Simulation summary

2H-WS2 (P63/mmc) with 6.25% of the S atoms replaced by Te (2.3×10²¹ cm⁻³), bulk layered compound, periodic impurities in the neutral charge state, lattice vectors from r2SCAN+rVV10 before doping, SOC off
functional: TASK on r2SCAN+rVV10 geometries
remark: not checked against measurements
conduction band velocity renormalization v/v_undoped at the nominal Fermi level for one electron per dopant (corrected for Brillouin-zone folding): 1.13
Bloch spectral weight of the unfolded CB where EF would lie if each dopant donated one electron: 81 %
Te-derived fraction of the conduction band (CB) at the nominal Fermi level for one electron per impurity: 2.4 %
conduction-band character from the original atom on the dopant site before substitution, at the one-electron-per-dopant Fermi level: 2.6 %

GaAlAs2 (P-4m2) with Si on 12.5% of the Ga sites (1.4×10²¹ cm⁻³), ordered alloy, periodic array of neutral dopants, at the undoped r2SCAN lattice, no spin-orbit coupling
functional: TASK on r2SCAN geometries
remark: not checked against measurements
v_doped/v_undoped (band velocity at the Fermi surface, supercell folding corrected): 1
unfolded spectral weight at the Fermi wave vector kF: 88 %
proportion of the band's wavefunction weight on Si sites at E = EF: 11 %
Fermi-surface band character from the original atom on the dopant site, before substitution: 6.4 %

bulk ZnTe (F-43m) in which As substitutes for 6.25% of the Te (N_As = 1.1×10²¹ cm⁻³), periodic doping, neutral charge state, lattice vectors held at pristine r2SCAN+rVV10 values, SOC off
functional: r2SCAN
remark: not checked against measurements
v_doped/v_undoped (band velocity at the Fermi surface, supercell folding corrected): 1
unfolded spectral weight at the Fermi wave vector kF: 87 %
proportion of the band's wavefunction weight on As sites at E = EF: 8.8 %
Fermi-surface band character from the original atom on the dopant site, before substitution: 5.2 %

Ge_B-doped cubic BN (F-43m) at 6.25% B-site occupancy (5.3×10^21 cm^-3), periodically repeated neutral dopants, lattice constants fixed at the undoped r2SCAN values, no SOC
functional: LAK on r2SCAN geometries
remark: not checked against measurements
v_doped/v_undoped (band velocity at the Fermi surface, supercell folding corrected): 1.01
unfolded spectral weight at the Fermi wave vector kF: 93 %
proportion of the band's wavefunction weight on Ge sites at E = EF: 14 %
Fermi-surface band character from the original atom on the dopant site, before substitution: 4.2 %

Zn2SnO4 (P4122) with Ga on 3.12% of the Zn sites (7.7×10²⁰ cm⁻³), periodic array of neutral dopants, site beside 6 O, at the undoped r2SCAN lattice, site symmetry 2, no spin-orbit coupling
functional: LAK on r2SCAN geometries
remark: not checked against measurements; another form is close in energy, and other methods may prefer it
v_doped/v_undoped (band velocity at the Fermi surface, supercell folding corrected): 1
unfolded spectral weight at the Fermi wave vector kF: 99 %
proportion of the band's wavefunction weight on Ga sites at E = EF: 1.2 %
Fermi-surface band character from the original atom on the dopant site, before substitution: 0.6 %

heavily indium-doped 4H-SiC (P6_3mc) with 0.781% carbon-site substitution (3.8×10²⁰ cm⁻³), uncharged dopants in a regular array, each on a hexagonal site next to 4 silicon atoms, r2SCAN lattice as before doping, 3m symmetry at the dopant, SOC ignored
functional: LAK on r2SCAN geometries
remark: not checked against measurements; another form is close in energy, and other methods may prefer it
doped-to-pristine valence band velocity ratio with band folding removed, at the level reached by one hole per dopant: 0.97
spectral weight remaining in the unfolded VB where the Fermi level would lie for one hole per dopant: 84 %
fraction of valence-band states on In at the Fermi energy set by one hole per dopant: 0.1 %
pre-doping valence-band weight on the substituted host atom at the energy reached by one hole per dopant: 0.6 %

arsenic-doped In2O3 (Ia-3) containing 9.5×10²⁰ cm⁻³ of substitutional As_In (3.12% of that sublattice), charge-neutral periodic doping, site bonded to 6 oxygen atoms, cell fixed to the undoped r2SCAN lattice, dopant site symmetry 1, no spin-orbit interaction
functional: LAK on r2SCAN geometries
remark: not checked against measurements; another form is close in energy, and other methods may prefer it
conduction band velocity renormalization v/v_undoped at the nominal Fermi level for one electron per dopant (corrected for Brillouin-zone folding): 0.93
Bloch spectral weight of the unfolded CB where EF would lie if each dopant donated one electron: 86 %
As-derived fraction of the conduction band (CB) at the nominal Fermi level for one electron per impurity: 1.8 %
conduction-band character from the original atom on the dopant site before substitution, at the one-electron-per-dopant Fermi level: 1.7 %

Si3Ge (P-4m2) with a substitutional Tl concentration of 3.8×10²⁰/cm³ (1.04% of Si lattice sites), ordered (non-random) alloy, ordered array of neutral dopants, site adjacent to 2 Si and 2 Ge atoms, undoped-host r2SCAN cell, site point group C2v, SOC off
functional: r2SCAN
remark: not checked against measurements; another form is close in energy, and other methods may prefer it; the mass is rough, as the band is strongly mixed
v_doped/v_undoped (band velocity at the Fermi surface, supercell folding corrected): 0.89

phosphorus-doped R3m InGaZnO4 with a dopant concentration of 1.4×10²¹ cm⁻³ (11.1% of the indium sites), crystalline, Ga and Zn in distinct layers, ordered neutral dopants, lattice constants fixed at pristine r2SCAN values, dopant site symmetry m, SOC neglected
functional: HSE06 on r2SCAN geometries
remark: not checked against measurements; another form is close in energy, and other methods may prefer it
conduction band velocity renormalization v/v_undoped at the nominal Fermi level for one electron per dopant (corrected for Brillouin-zone folding): 0.92
Bloch spectral weight of the unfolded CB where EF would lie if each dopant donated one electron: 86 %
P-derived fraction of the conduction band (CB) at the nominal Fermi level for one electron per impurity: 1.8 %
conduction-band character from the original atom on the dopant site before substitution, at the one-electron-per-dopant Fermi level: 2.9 %

Nb_Ti-doped cubic SrTiO3 (Pm-3m) at 6.25% Ti-site occupancy (1.0×10^21 cm^-3), periodically repeated neutral dopants, lattice constants fixed at the undoped r2SCAN values, no SOC
functional: TASK on r2SCAN geometries
remark: not checked against measurements; forms that distort the whole host were lower
v_doped/v_undoped (band velocity at the Fermi surface, supercell folding corrected): 1.03
unfolded spectral weight at the Fermi wave vector kF: 96 %
proportion of the band's wavefunction weight on Nb sites at E = EF: 5.1 %
Fermi-surface band character from the original atom on the dopant site, before substitution: 6.1 %

AlN (space group P63mc) doped with 1.3×10²¹ cm⁻³ Tl (2.78% of the Al sublattice), neutral dopants on a regular lattice, r2SCAN cell of the dopant-free crystal, SOC off
functional: LAK on r2SCAN geometries
remark: not checked against measurements
conduction band velocity renormalization v/v_undoped at the nominal Fermi level for one electron per dopant (corrected for Brillouin-zone folding): 0.94
Bloch spectral weight of the unfolded CB where EF would lie if each dopant donated one electron: 85 %
Tl-derived fraction of the conduction band (CB) at the nominal Fermi level for one electron per impurity: 4.8 %
conduction-band character from the original atom on the dopant site before substitution, at the one-electron-per-dopant Fermi level: 1.9 %

Zn-site-doped ZnO (P63mc, [V]/([V]+[Zn]) = 2.78%, N_V = 1.2×10²¹ cm⁻³), periodically repeated neutral dopants, lattice constants fixed at the undoped r2SCAN values, no SOC
functional: LAK on r2SCAN geometries
remark: not checked against measurements
v_doped/v_undoped (band velocity at the Fermi surface, supercell folding corrected): 0.98
unfolded spectral weight at the Fermi wave vector kF: 96 %
proportion of the band's wavefunction weight on V sites at E = EF: 2.7 %
Fermi-surface band character from the original atom on the dopant site, before substitution: 1.2 %